compound  space group  system  functional  remark  result
gas-phase reaction MoO2Br2 + Si(OCH3)(OSiH3)3 → MoO2(CH3O)Br + SiBr(OSiH3)3  -  second reactant: a molecular model of a methoxy group; surface modeled: silica  PW6B95-D3(BJ)//ωB97X-D3(BJ)  not checked against measurements; part of the path wasn't followed, so the barrier may be higher  transition-state enthalpy at 298 K (relative to the separated reactants, singlet path) 62.3 kJ/mol
the gas-phase dissociative ionization e⁻ + Ti(NMe2)2(OH) → Ti(NMe2)2 + OH⁺ + 2 e⁻  -  -  ωB97M-V//ωB97X-D3(BJ)  not checked against measurements  thermochemical threshold energy at 0 K 18.26 eV
pair of neutral N and Pb atoms in vacuum  -  lowest-energy state found, zero impact parameter, as a function of c.m. collision energy  scalar-relativistic ωB97M-V  not checked against measurements; lacks spin-orbit coupling, which matters here  distance of closest approach (at 1 eV) 1.580 Å; distance of closest approach (at 3 eV) 1.508 Å; distance of closest approach (at 10 eV) 1.364 Å; distance of closest approach (at 30 eV) 1.175 Å; distance of closest approach (at 100 eV) 0.927 Å; distance of closest approach (at 300 eV) 0.702 Å
H-covered Si(001)-2×1, with one Ga atom just under the site  -  reaction H* + H* → H2(g) (recombinative desorption) at neighbouring atoms of two dimers in one row (Si-H and Si-H), 2.36 nm² cell  rev-vdW-DF2//r2SCAN+rVV10  r2SCAN+rVV10 missed its lab check on barriers  activation barrier 1.85 eV; reverse barrier (from the adsorbed products) 0.45 eV
Si(100)-(2×1) surface with one OH and one H per dimer and all OH groups aligned on one side of the row  -  reaction O-H* + HfCl4 → O-HfCl3* + HCl, supercell area of 1.18 nm²  r2SCAN+rVV10  this method missed its lab check on barriers  activation barrier (from the adsorbed state) 0.68 eV; transition-state energy (relative to the separated reactants) -0.57 eV
the aqueous cleavage of the Si-N bond of Si(NHSiH3)2F-NHSiH3 (a cluster model of silicon nitride) by HF  -  3 further explicit waters, etchant at 1 mol/L, associative path  ωB97M-V/SMD//B3LYP-D4  this method missed its lab check; the change with temperature is unreliable; ωB97M-V's Si-N barriers are far below those from measured etch rates  Gibbs energy barrier at 80 °C (largest rise from the reactants or any minimum reached first) 58.4 kJ/mol; log10 of the Eyring rate per bond in s⁻¹ (80 °C, 1 mol/L of etchant) 4.2
clean MgO(100)  -  O atom (bonded to Mo, and to Mg of the surface; O-Mo 1.71 Å, O-surface Mg 2.18 Å) of intact adsorbed MoO2Cl2, coverage = 0.71/nm2  r2SCAN ΔSCF on r2SCAN+rVV10 geometries  its lab check passed, but had no case like this; a bond of the surface opens; less sure, as electrons probably drifted into a level that the hole pulls down  core-level O 1s binding energy (from the vacuum level of the adsorbate-free surface, calibrated to one measured line) 535.78 eV; core-level O 1s binding-energy shift (relative to the substrate's own line) 1.91 eV; final-state (screening) part of the O 1s shift (relative to the substrate's own line) -0.96 eV
amorphous oxide with a metal composition of In:Ga:Zn = 1:3:6  -  Zn atom (neighbours O at 1.84, 1.90 and 1.98 Å; nearest metal Ga at 2.68 Å; 2.21 Å from the defect) at an O vacancy (charge +1; the missing O was bonded to 2 Ga and 2 Zn; nearest metals Ga at 1.8 Å, Zn at 2.2 Å, Zn at 2.4 Å, Ga at 3.0 Å and Zn at 3.1 Å)  HSE06 on r2SCAN geometries  a learned potential made the glass; it may ionize in a larger cell; this form is never the stable one in HSE06  net s spin on the atom (in its PAW sphere) 0.006 electrons; net p spin on the atom (in its PAW sphere) 0.016 electrons; net d spin on the atom (in its PAW sphere) 0.012 electrons
hydrogenated amorphous silicon carbonitride (SiCN:H) with 21% H (modelled as Si46N32C26H28)  -  reaction Si-H + H2O → Si-OH + H2 of one molecule with one Si-H bond, at one 1.46 Å bond picked as typical, with the attacked Si bonded to 1 H and 3 N, and the leaving H to 1 Si  PBE0-D3(BJ) on r2SCAN+rVV10 geometries  the glass is a bond-switching model; this glass's gap and easiest reactions may be those of defects  theoretical gap of the cell at Γ (before the molecule comes) 4.64 eV; theoretical gap of the cell at Γ (with the molecule beside it, before it reacts) 4.71 eV; theoretical gap of the cell at Γ (at the transition state) 4.65 eV; theoretical gap of the cell at Γ (in the product) 4.60 eV
TiN(111), with a full layer of F in the places of the next N  -  reaction F* + aniline → NHPh* + HF, 0.93 nm² cell, gas at 10 Pa  transition-state theory on rev-vdW-DF2//r2SCAN+rVV10  this method missed its lab check on sticking probabilities  log10 of the net rate per site in s⁻¹, ignoring competing reactions (150 °C) -24.7; log10 of the net rate per site in s⁻¹, ignoring competing reactions (250 °C) -20.2; log10 of the net rate per site in s⁻¹, ignoring competing reactions (350 °C) -17.1; log10 of the net rate per site in s⁻¹, ignoring competing reactions (450 °C) -14.8
normally bonded Si-Si pair close to the interface in SiO$_2$-on-Si(001) model 3  -  1.6 Å into the Si from interface 1, total charge 0, reaction: Si-Si + H2O → Si-OH + H-Si  r2SCAN+rVV10  one path at one site in one model; may include a change elsewhere in the stack; not checked against measurements  energy of the initial state relative to the neutral site alone and H2O in the gas -0.26 eV; energy of the transition state relative to the neutral site alone and H2O in the gas 2.69 eV; energy of the final state relative to the neutral site alone and H2O in the gas -0.52 eV
gas-phase reaction AlH2(NiPr2) → AlH + HNiPr2  -  -  ωB97M(2)//PBE0-D3(BJ)  not checked against measurements  reaction enthalpy at 298 K 199.6 kJ/mol
LuSi  Cmcm  Lu excess of 0.2 at.%  PBEsol + transition-state theory with r2SCAN vibrations  the same calculation in r2SCAN missed its lab check on diffusion in compounds; a lower path may exist  Arrhenius activation energy at 300 °C of the net-transport (not tracer) diffusivity of Lu (along c) 2.22 eV; log10 of the net-transport (not tracer) diffusivity of Lu in cm²/s at 100 °C (along c) -33.9; log10 of the net-transport (not tracer) diffusivity of Lu in cm²/s at 300 °C (along c) -23.4; log10 of the net-transport (not tracer) diffusivity of Lu in cm²/s at 400 °C (along c) -20.5
gaseous Ni(O2CH)2  -  name: bis(formato)nickel  binary-encounter-Bethe (BEB) theory on Hartree-Fock orbitals with an ωB97M-V threshold  not checked against measurements; Hartree-Fock's electronic state may differ from DFT's; a ground state's spin is unsure  total electron-impact ionization cross section at 100 eV 11.1 Å²; total electron-impact ionization cross section at 200 eV 10.0 Å²; total electron-impact ionization cross section at 500 eV 6.61 Å²; total electron-impact ionization cross section at 1000 eV 4.23 Å²
intermediate in the aqueous cleavage of the Ge-S bond of Ge(OH)3-SGeH3 (a cluster model of sulfur-passivated germanium) by HF  -  3 further explicit waters, etchant at 1 mol/L, associative path; at this point: adduct  ωB97M-V/SMD//B3LYP-D4  -  Ge-S Wiberg bond order (bond to the leaving group) 0.93; intrinsic atomic orbital charge on the central Ge 1.53 e; intrinsic atomic orbital charge on the leaving S -0.48 e; Ge-F Wiberg bond order (new bond) 0.48
H$_3$O⁺-promoted hydrolysis of the Si–F bond of SiH$_3$-F in aqueous acid  -  explicit solvation by 3 further H2O, 1 mol dm⁻³ etchant, by an associative mechanism  DLPNO-CCSD(T)/CBS//B3LYP-D4 plus ωB97M-V/SMD solvation  this method missed its lab check; no saddle was found, so a constrained structure stands in for it; probably too high, as the hydronium must stay beside the bond  Gibbs energy of the first transition state relative to the separated reactants (Si-O forms, 25 °C) 52.4 kJ/mol